POCl₂F (P2₁/c, #14) / r2SCAN+rVV10 / volume 20.8 A^3/atom
GaAlN2 (P3m1), density: 18, kelvin: 300, masses: electron 0.25 hole 2.75 / the equilibrium of donors and electrons / Fermi level position below the conduction band minimum at 300 K 0.05 eV
cubic perovskite PdRbF₃ / r2SCAN meta-GGA / formation energy -2.14 eV per atom
BiNa₂K (Fm3̄m, #225) / r2SCAN+rVV10 / theoretical minimum direct energy gap 0.60 eV